AgZnNbO4 (space group I-4, No. 82) / PBEsol / volume 16.1 Å³ per atom
TiGe2 (space group P6222) / PBEsol / density of states within about 0.2 eV of the Fermi level 0.459 states/eV per atom
Ba2ZnSeO6 (space group Fm-3m, No. 225), uniaxially strained by +1.2% along [001] / HSE06 / calculated smallest direct gap 1.372 eV / energy relative to the unstrained cell 0.307 meV/atom / uniaxial stress, positive in tension 0.741 GPa
α-SrSiO3 (space group C2/c), -1% biaxial strain in the (010) plane / PBEsol / energy relative to the unstrained cell 1.491 meV/atom / mean in-plane stress, positive in tension -1.449 GPa
Ca2MgO3 (space group P-3m1) / PBEsol+D3(BJ) / bulk modulus 132 GPa
BaNiBi2 (space group Cmcm, No. 63) / PET-OMat-S (machine-learned potential) (remark: without LO-TO splitting) / highest zone-center phonon frequency 172 cm⁻¹
WPt2Se4Te2 (space group Cm) / rev-vdW-DF2 / formation energy -0.21 eV per atom
ST12 Ge, (100) plane strained biaxially by +1.5% / TASK / calculated smallest direct gap 0.951 eV
Rb2Si2Se5 (space group C2/c), -1.2% biaxial strain in the (001) plane / r²SCAN / energy relative to the unstrained cell 0.386 meV/atom / mean in-plane stress, positive in tension -0.205 GPa
WCu4 (space group I4/m, No. 87), at the lattice parameters of WNi4 / r²SCAN+rVV10 / density of states within about 0.2 eV of the Fermi level 0.810 states/eV per atom
NbPd2 (space group Immm, No. 71) / r²SCAN-L / density of states within about 0.2 eV of the Fermi level 0.624 states/eV per atom / mean Fermi velocity 5.398 10⁵ m/s
Sc2FeVO6 (space group R3) / vdW-DF-C09 / calculated band gap 0.00 eV
SiC (space group P3m1, No. 156), (11-20) plane strained biaxially by -1% / HSE06 / calculated smallest direct gap 3.830 eV / hole mass (harmonic mean over directions) 0.542 m_e [experiment: unstrained SiC (3C, F-43m): smallest direct gap = 6.0 eV (298 K); unstrained SiC (4H, P63mc): hole mass = 1 m_e (density-of-states)]
PtPd5Ni6 (space group Pmm2, No. 25) / EAM (force field) / lowest optical phonon at the zone centre (negative if imaginary) 21.82 cm⁻¹
Zn2TlAlCl4 (space group Cm, No. 8) / SCAN+rVV10 / calculated band gap 0.00 eV
K2CaTiSe4 (space group P1) / optB88-vdW (remark: doubtful: it includes the strain energy of another functional's geometry) / energy relative to the P2/m order -18.73 meV/atom